Simulation summary

Crystal & Symmetry & Method & Directionally averaged Drude plasma energy [eV] \\
\hline
Fe2Co2Al7 & C2/m & r2SCAN, from the Fermi surface & 3.42 \\
Ho2Rh3In & P-3m1 & r2SCAN, from the Fermi surface & 3.06 \\
TiCu3Al2 & P6_3/mmc & r2SCAN, from the Fermi surface & 3.50 \\
Hf3Nb2Al3 & P63/mcm & r2SCAN, from the Fermi surface & 2.55 \\
LaIr3Ge2 & Imma & r2SCAN, from the Fermi surface & 3.14 \\
Mn2Al & I4/mmm & r2SCAN, from the Fermi surface & 4.08 \\
Hf2PdAl3 & P63/mmc & r2SCAN, from the Fermi surface & 3.53 \\
LaIr2Al9 & I4_1/amd & r2SCAN, from the Fermi surface & 2.44 \\